thermal ALD of CoSi on Co/Si-terminated CoSi(100) using Co(CH$_{2}$CHCH$_{2}$)(CO)$_{3}$, Si$_{2}$Cl$_{6}$ and H$_{2}$ in sequence, doses: 10 Pa for 2 s then 100 Pa for 10 s then 100 Pa for 10 s, with 5 s purges | a mean-field microkinetic model on r²SCAN+rVV10//rev-vdW-DF2 (worse than guessing on published processes) (remark: this model missed its lab check; growth from the precursor alone may be false; the model has no sink for the precursor's carbon, so any that stays limits growth; no sign that the precursor is stable; the slab's lower magnetic state isn't used; a dose's limit may be the assumed depth at some temperatures) | highest temperature of the ALD window, scanned from 50 to 400 °C 400 °C
rhodium thermal ALD on the Rh(211) surface by alternating Rh(acac)(CO)$_{2}$ and HCOOH pulses, doses: 10 Pa for 2 s then 100 Pa for 10 s, with 5 s purges, acac: acetylacetonate | a mean-field microkinetic model on optB88-vdW//rev-vdW-DF2 (worse than guessing on published processes) (remark: this model missed its lab check; every site acts as a step edge in the model; the precursor already loosens a ligand as it lands; the model has no sink for the precursor's carbon, so any that stays limits growth; no sign that the precursor is stable) | highest temperature of the ALD window, scanned from 50 to 400 °C 400 °C
AB-type thermal ALD of Ru on Ru(0001) (A = CpRu(CO)2Me, B = O$_{2}$), doses: 10 Pa for 2 s then 100 Pa for 10 s, with 5 s purges | a mean-field microkinetic model on RPBE//rev-vdW-DF2 (worse than guessing on published processes) (remark: this model missed its lab check; the model has no sink for the precursor's carbon, so any that stays limits growth; no sign that the precursor is stable; near this end, etching may be this functional's error) | highest temperature of the ALD window, scanned from 50 to 400 °C 350 °C
thermal ALD of IrAl on Al/Ir-terminated IrAl(110) from IrCp(CO)2, then AlI3, then H2, doses: 10 Pa for 2 s then 100 Pa for 10 s then 100 Pa for 10 s, with 5 s purges | a mean-field microkinetic model on optB88-vdW//rev-vdW-DF2 (worse than guessing on published processes) (remark: this model missed its lab check; the model has no sink for the precursor's carbon, so any that stays limits growth; no sign that the precursor is stable) | highest temperature of the ALD window, scanned from 50 to 400 °C 300 °C
Ir thermal ALD (CpIr(C2H4)2/purge/O$_{2}$/purge/H$_{2}$/purge) on Ir(211), doses: 10 Pa for 2 s then 100 Pa for 10 s then 100 Pa for 10 s, with 5 s purges | a mean-field microkinetic model on RPBE//rev-vdW-DF2 (worse than guessing on published processes) (remark: this model missed its lab check; every site acts as a step edge in the model; the precursor already loosens a ligand as it lands; the model has no sink for the precursor's carbon, so any that stays limits growth; no sign that the precursor is stable; near this end, etching may be this functional's error) | highest temperature of the ALD window, scanned from 50 to 400 °C 75 °C
thermal ALD of NiSi2 on Si-terminated NiSi2(111) from NiCp2, then Si2H6, doses: 10 Pa for 2 s then 100 Pa for 10 s, with 5 s purges | a mean-field microkinetic model on rev-vdW-DF2 (worse than guessing on published processes) (remark: this model missed its lab check; growth from the precursor alone may be false; the model has no sink for the precursor's carbon, so any that stays limits growth; no sign that the precursor is stable; the precursor may go on decomposing, so the real window may end far lower; the film may be impure; the window has gaps) | highest temperature of the ALD window, scanned from 50 to 400 °C 400 °C
thermal ALD of IrSi on Si-terminated IrSi(011) (axes b < a < c) from IrCp(CO)2, then SiCl4, then H2, doses: 10 Pa for 2 s then 100 Pa for 10 s then 100 Pa for 10 s, with 5 s purges | a mean-field microkinetic model on r²SCAN+rVV10//rev-vdW-DF2 (worse than guessing on published processes) (remark: this model missed its lab check; growth from the precursor alone may be false; the precursor already loosens a ligand as it lands; the model has no sink for the precursor's carbon, so any that stays limits growth; no sign that the precursor is stable) | highest temperature of the ALD window, scanned from 50 to 400 °C 350 °C
thermal Mo ALD on Mo(110) with molybdocene dihydride pulsed first and O$_{3}$ second, doses: 10 Pa for 2 s then 100 Pa for 10 s, with 5 s purges | a mean-field microkinetic model on optB88-vdW//rev-vdW-DF2 (worse than guessing on published processes) (remark: this model missed its lab check; the model has no sink for the precursor's carbon, so any that stays limits growth; no sign that the precursor is stable; saturation is unsure, as dense layers rebuild the surface) | highest temperature of the ALD window, scanned from 50 to 400 °C 400 °C
AB-type thermal ALD of PtSi (A = PtCl2(CO)2, B = SiH3CH3) on Si-terminated PtSi(011) (cell axes b < a < c), doses: 10 Pa for 2 s then 100 Pa for 10 s, with 5 s purges | a mean-field microkinetic model on r²SCAN+rVV10//rev-vdW-DF2 (worse than guessing on published processes) (remark: this model missed its lab check; growth from the precursor alone may be false; the model has no sink for the precursor's carbon, so any that stays limits growth; no sign that the precursor is stable; some by-products' volatility is assumed; saturation is unsure, as dense layers rebuild the surface; a dose's limit may be the assumed depth at some temperatures) | highest temperature of the ALD window, scanned from 50 to 400 °C 400 °C
Nb(CH$_{3}$)$_{3}$Cl$_{2}$/SiH$_{2}$Cl$_{2}$ thermal ALD of NbSi$_{2}$ (Nb(CH$_{3}$)$_{3}$Cl$_{2}$ dosed first) on Si-terminated NbSi$_{2}$(10-12), doses: 10 Pa for 2 s then 100 Pa for 10 s, with 5 s purges | a mean-field microkinetic model on optB88-vdW//rev-vdW-DF2 (worse than guessing on published processes) (remark: this model missed its lab check; the model has no sink for the precursor's carbon, so any that stays limits growth; no sign that the precursor is stable; some by-products' volatility is assumed; saturation is unsure, as dense layers rebuild the surface; near this end, may be a numerical spike) | highest temperature of the ALD window, scanned from 50 to 400 °C 325 °C